Calculated properties

[HSE06 on r²SCAN geometries] amorphous InGaO_x (In/Ga = 3/1), O atom (bonded to 3 In; 3.04 Å from the defect) at interstitial H (charge +1; as a hydroxyl; nearest metals In at 2.4 Å, Ga at 2.6 Å, In at 2.7 Å, In at 2.9 Å and Ga at 3.2 Å) (remark: such values missed their lab check; a learned potential made the glass): ¹⁷O quadrupole coupling C_Q (eQV_zz/h) = -4.21 MHz
[r2SCAN] amorphous GaZnO_x (Ga/Zn = 1/1), O atom (bonded to 2 Ga and 1 Zn; 3.18 Å from the defect) at an O vacancy (charge 0; the missing O was bonded to 2 Ga and 2 Zn; nearest metals Ga at 1.4 Å, Ga at 1.6 Å, Zn at 2.3 Å, Zn at 2.8 Å and Zn at 2.9 Å) (remark: such values missed their lab check; a learned potential made the glass): ¹⁷O quadrupole coupling C_Q (eQV_zz/h) = 4.94 MHz, electric-field-gradient (EFG) asymmetry η = 0.64
[LAK on r²SCAN geometries] low-density a-InGaZnO₄ model with ρ = 5.24 g·cm⁻³, O atom (bonded to 2 Ga and 1 Zn; 3.15 Å from the defect) at interstitial H (charge -1; as a hydroxyl; nearest metals Zn at 2.4 Å, Zn at 2.4 Å, Ga at 2.6 Å, In at 2.9 Å and In at 3.5 Å) (remark: such values missed their lab check; a learned potential made the glass; it may ionize in a larger cell; metals trap two of the electrons, and in HSE06 such forms are almost never as stable as charge +1): ¹⁷O quadrupole coupling C_Q (eQV_zz/h) = 5.00 MHz
[HSE06 on r²SCAN geometries] In₂O₃ (amorphous), O atom (bonded to 3 In at 2.03 to 2.11 Å), melt-quench model no. 4, without defects (remark: such values missed their lab check; a learned potential made the glass): ¹⁷O quadrupole coupling C_Q (eQV_zz/h) = 3.18 MHz
[HSE06 on r²SCAN geometries] amorphous Ga-Zn oxide (Ga:Zn = 5:1), O atom (bonded to 2 Ga and 1 Zn; to 3 Ga and 1 Zn without the defect; 2.42 Å from the defect) at interstitial H (charge +1; as a hydroxyl; nearest metals Ga at 2.5 Å, Ga at 2.5 Å, Zn at 2.5 Å, Zn at 2.5 Å and Ga at 2.6 Å) (remark: such values missed their lab check; a learned potential made the glass; includes a lasting rearrangement of the glass): ¹⁷O quadrupole coupling C_Q (eQV_zz/h) = 5.09 MHz
[r2SCAN] amorphous Ga-Zn oxide (Ga:Zn = 1:2), O atom (bonded to 1 Ga and 2 Zn at 1.83 to 2.00 Å), defect-free, quenched sample 2 (remark: such values missed their lab check; a learned potential made the glass): ¹⁷O quadrupole coupling C_Q (eQV_zz/h) = 5.16 MHz, electric-field-gradient (EFG) asymmetry η = 0.23
[LAK on r²SCAN geometries] amorphous In-Zn oxide (In:Zn = 1:1), O atom (bonded to 1 In and 3 Zn at 1.95 to 2.08 Å), defect-free, quenched sample 2 (remark: such values missed their lab check; a learned potential made the glass): ¹⁷O quadrupole coupling C_Q (eQV_zz/h) = -3.01 MHz
[r2SCAN] amorphous In-Ga-Zn-O (In:Ga:Zn = 5:1:3), O atom (bonded to 3 In and 1 Zn; 2.36 Å from the defect) at an O vacancy (charge +2; the missing O was bonded to 4 In; nearest metals In at 2.2 Å, In at 2.4 Å, In at 2.4 Å, In at 2.4 Å and Zn at 3.6 Å) (remark: such values missed their lab check; a learned potential made the glass; the sign means little, as η is near 1): ¹⁷O quadrupole coupling C_Q (eQV_zz/h) = 2.89 MHz, electric-field-gradient (EFG) asymmetry η = 0.90
[HSE06 on r²SCAN geometries] amorphous In-Ga-Zn-O (In:Ga:Zn = 2:2:1), O atom (bonded to 2 In and 2 Ga; 2.93 Å from the defect) at interstitial H (charge -1; as H on metal; nearest metals Ga at 1.5 Å, Ga at 2.5 Å, In at 2.6 Å, In at 3.0 Å and In at 3.1 Å) (remark: such values missed their lab check; a learned potential made the glass; usually not the lowest form at this charge; includes a lasting rearrangement of the glass): ¹⁷O quadrupole coupling C_Q (eQV_zz/h) = -3.75 MHz
[HSE06 on r²SCAN geometries] amorphous In-Ga-Zn-O (In:Ga:Zn = 3:1:2), O atom (bonded to 2 In and 2 Zn at 1.99 to 2.15 Å), melt-quench model no. 1, without defects (remark: such values missed their lab check; a learned potential made the glass): ¹⁷O quadrupole coupling C_Q (eQV_zz/h) = 1.80 MHz
[LAK on r²SCAN geometries] amorphous In-Ga-Zn-O (In:Ga:Zn = 1:3:2), O atom (bonded to 1 In, 2 Ga and 1 Zn; to 2 In and 1 Ga without the defect; 2.12 Å from the defect) at an O vacancy holding one H (charge -1; as H on metal; the missing O was bonded to 2 Ga and 1 Zn; nearest metals Zn at 1.9 Å, Ga at 2.0 Å, Ga at 2.7 Å, Ga at 3.2 Å and In at 3.4 Å) (remark: such values missed their lab check; a learned potential made the glass; metals trap two of the electrons, and in HSE06 such forms are almost never as stable as charge +1; the sign means little, as η is near 1): ¹⁷O quadrupole coupling C_Q (eQV_zz/h) = 2.60 MHz
[r2SCAN] amorphous In-Ga-Zn-O (In:Ga:Zn = 2:1:1), O atom (bonded to 2 In, 1 Ga and 1 Zn; 2.72 Å from the defect) at interstitial H (charge +1; as a hydroxyl; nearest metals Zn at 2.5 Å, In at 2.6 Å, In at 2.7 Å, In at 2.9 Å and In at 3.2 Å) (remark: such values missed their lab check; a learned potential made the glass): ¹⁷O quadrupole coupling C_Q (eQV_zz/h) = -2.36 MHz, electric-field-gradient (EFG) asymmetry η = 0.85
[HSE06 on r²SCAN geometries] amorphous In-Ga-Zn-O (In:Ga:Zn = 4:1:1), O atom (bonded to 3 In; to 4 In without the defect; 2.37 Å from the defect) at an O vacancy holding two H (charge +2; as one H on metal and a hydroxyl; the missing O was bonded to 4 In; nearest metals In at 2.1 Å, In at 2.2 Å, In at 2.3 Å, In at 2.7 Å and In at 3.6 Å) (remark: such values missed their lab check; a learned potential made the glass; includes a lasting rearrangement of the glass): ¹⁷O quadrupole coupling C_Q (eQV_zz/h) = 3.00 MHz
[r2SCAN] amorphous InZnO_x (In/Zn = 1/2), O atom (bonded to 4 Zn; 3.73 Å from the defect) at an O vacancy (charge 0; the missing O was bonded to 1 In and 3 Zn; nearest metals In at 1.3 Å, Zn at 1.7 Å, Zn at 2.4 Å, Zn at 2.6 Å and Zn at 3.5 Å) (remark: such values missed their lab check; a learned potential made the glass): ¹⁷O quadrupole coupling C_Q (eQV_zz/h) = 3.16 MHz, electric-field-gradient (EFG) asymmetry η = 0.43
[HSE06 on r²SCAN geometries] amorphous In-Ga-Zn oxide (In:Ga:Zn = 4:2:3), O atom (bonded to 2 In and 1 Ga; 2.89 Å from the defect) at an O vacancy (charge +2; the missing O was bonded to 3 In; nearest metals In at 2.3 Å, In at 2.4 Å, In at 2.7 Å, Ga at 3.0 Å and Zn at 3.1 Å) (remark: such values missed their lab check; a learned potential made the glass; includes a lasting rearrangement of the glass): ¹⁷O quadrupole coupling C_Q (eQV_zz/h) = 6.59 MHz
[LAK on r²SCAN geometries] amorphous In-Ga-Zn-O (In:Ga:Zn = 3:2:1), O atom (bonded to 2 In and 1 Ga; 2.63 Å from the defect) at interstitial H (charge -1; as H on metal; nearest metals Ga at 1.6 Å, In at 2.5 Å, In at 2.7 Å, Ga at 3.2 Å and Ga at 3.3 Å) (remark: such values missed their lab check; a learned potential made the glass; usually not the lowest form at this charge; includes a lasting rearrangement of the glass): ¹⁷O quadrupole coupling C_Q (eQV_zz/h) = 6.18 MHz
[HSE06 on r²SCAN geometries] amorphous In-Ga-Zn-O (In:Ga:Zn = 1:3:6), O atom (bonded to 1 In and 3 Zn; 3.16 Å from the defect) at an O vacancy (charge +2; the missing O was bonded to 1 In, 1 Ga and 1 Zn; nearest metals Ga at 2.3 Å, Zn at 2.4 Å, In at 2.5 Å, Ga at 2.7 Å and Zn at 3.2 Å) (remark: such values missed their lab check; a learned potential made the glass): ¹⁷O quadrupole coupling C_Q (eQV_zz/h) = -2.76 MHz
[r²SCAN with semicore states] amorphous In-Ga-Zn oxide (In:Ga:Zn = 1:1:4), O atom (bonded to 4 Zn at 1.93 to 2.04 Å), defect-free, quenched sample 2 (remark: such values missed their lab check; a learned potential made the glass): ¹⁷O quadrupole coupling C_Q (eQV_zz/h) = 1.73 MHz
[LAK on r²SCAN geometries] amorphous InZnO_x (In/Zn = 1/3), O atom (bonded to 1 In and 3 Zn; 2.74 Å from the defect) at interstitial H (charge -1; as H on metal; nearest metals Zn at 1.6 Å, Zn at 1.9 Å, In at 2.7 Å, Zn at 2.9 Å and Zn at 2.9 Å) (remark: such values missed their lab check; a learned potential made the glass; usually not the lowest form at this charge; includes a lasting rearrangement of the glass): ¹⁷O quadrupole coupling C_Q (eQV_zz/h) = -2.74 MHz
[LAK on r²SCAN geometries] amorphous In-Ga-Zn-O (In:Ga:Zn = 1:1:2), O atom (bonded to 1 In, 1 Ga and 1 Zn; 3.26 Å from the defect) at an O vacancy holding one H (charge +1; as H on metal; the missing O was bonded to 1 In and 2 Zn; nearest metals Zn at 1.8 Å, Zn at 1.9 Å, In at 2.8 Å, Zn at 2.8 Å and Zn at 3.3 Å) (remark: such values missed their lab check; a learned potential made the glass; the sign means little, as η is near 1): ¹⁷O quadrupole coupling C_Q (eQV_zz/h) = 2.99 MHz
[HSE06 on r²SCAN geometries] amorphous In-Ga-Zn-O (In:Ga:Zn = 3:1:1), O atom (bonded to 4 In at 2.20 to 2.51 Å), melt-quench model no. 2, without defects (remark: such values missed their lab check; a learned potential made the glass): ¹⁷O quadrupole coupling C_Q (eQV_zz/h) = 1.34 MHz
[r2SCAN] amorphous InGaO_x (In/Ga = 1/1), O atom (bonded to 1 In and 2 Ga; 3.59 Å from the defect) at interstitial H (charge -1; as a hydroxyl; nearest metals Ga at 2.4 Å, In at 2.6 Å, Ga at 2.9 Å, Ga at 3.0 Å and Ga at 3.1 Å) (remark: such values missed their lab check; a learned potential made the glass; metals trap two of the electrons, and in HSE06 such forms are almost never as stable as charge +1; includes a lasting rearrangement of the glass): ¹⁷O quadrupole coupling C_Q (eQV_zz/h) = 3.68 MHz, electric-field-gradient (EFG) asymmetry η = 0.58
[HSE06 on r²SCAN geometries] Ga₂O₃ (amorphous), O atom (bonded to 3 Ga; 2.90 Å from the defect) at an O vacancy (charge 0; the missing O was bonded to 3 Ga; nearest metals Ga at 1.6 Å, Ga at 1.6 Å, Ga at 1.9 Å, Ga at 3.4 Å and Ga at 3.5 Å) (remark: such values missed their lab check; a learned potential made the glass): ¹⁷O quadrupole coupling C_Q (eQV_zz/h) = 6.37 MHz
[LAK on r²SCAN geometries] amorphous GaZnO_x (Ga/Zn = 1/5), O atom (bonded to 1 Ga and 3 Zn; 3.46 Å from the defect) at interstitial H (charge -1; as H on metal; nearest metals Zn at 1.6 Å, Zn at 2.7 Å, Zn at 2.8 Å, Zn at 3.0 Å and Zn at 3.2 Å) (remark: such values missed their lab check; a learned potential made the glass; usually not the lowest form at this charge; includes a lasting rearrangement of the glass): ¹⁷O quadrupole coupling C_Q (eQV_zz/h) = -3.10 MHz